Calculated properties

We ran DFT-PBEsol on InAlAsSb (Pmm2) and found that its formation energy is -0.17 eV per atom. When TaNb2TiC4 (P2/m) ([010] axis strained uniaxially by +1.2%) is calculated with DFT-PBEsol (remark: without LO-TO splitting), the highest zone-center phonon is 719 cm⁻¹. When SnGe2Se3 (C2/m) (+2.25% biaxial strain in the (010) plane) is calculated with DFT (LDA), the volume is 23.3 Å³ per atom. When Ni2Pt3Fe5 (P4/mmm) (at 10 GPa) is calculated with DFT-PBEsol, the density of states within about 0.2 eV of the Fermi level is 0.697 states/eV per atom, the spin polarisation near the Fermi level is -37.48 % and the largest spin moment on one atom is 2.677 μB. We ran DFT (r2SCAN) on BaSrHfSnO6 (P4/n) and found that its volume is 13.9 Å³ per atom. We ran PET-OMat-S (machine-learned potential) on CrMgPBr (Pmm2) and found that its volume is 26.0 Å³ per atom. We ran DFT-PBEsol on In2NiAg (Pmm2) (at 16 GPa) and found that its density of states within about 0.2 eV of the Fermi level is 0.356 states/eV per atom and its mean Fermi velocity is 7.631 10⁵ m/s. When ordered In0.625Ga0.375Te0.375Se0.625 (Cm) ([010] axis strained uniaxially by -3%) is calculated with PBE+D3(BJ), the electron effective mass is 0.07 electron masses. When Al2B3N4P (Imm2) (+3.38% shear deformation between [001] and [100]) is calculated with DFT-PBE, the computed band gap is 0.93 eV. When PbLaGe (P-6m2) is calculated with PET-OMat-S (machine-learned potential) (remark: without LO-TO splitting), the highest zone-center phonon is 152 cm⁻¹. When a sheet of Ga2SeS is calculated with DFT-PBE, the hole mass (harmonic mean over directions) is 2.904 m_e. When GdGa3O6 (Cm) is calculated with DFT-PBEsol, the density is 6.344 g/cm³, the mean distance to the nearest neighbour is 1.902 Å, the lattice constant a is 12.63 Å, the lattice constant b is 3.232 Å, the lattice constant c is 6.035 Å and the β of the conventional cell is 100.7 °. When Ge2Pb5C5 (P3m1) is calculated with DFT-PBE (remark: doubtful: it includes the strain energy of another functional's geometry), the formation energy is 1.37 eV per atom. We ran DFT-PBEsol on chalcopyrite SnCdSb2 (under biaxial strain of +0.75% in the (001) plane) and found that its volume is 34.1 Å³ per atom. When Cd2HgZnS4 (P3m1) (+0.8% biaxial strain in the (0001) plane) is calculated with PBE+D3(BJ), the computed smallest direct gap is 0.643 eV. We ran DFT-PBEsol on Co2Pd (I4/mcm) (remark: doubtful) and found that its magnetic moment is 1.34 μB per atom.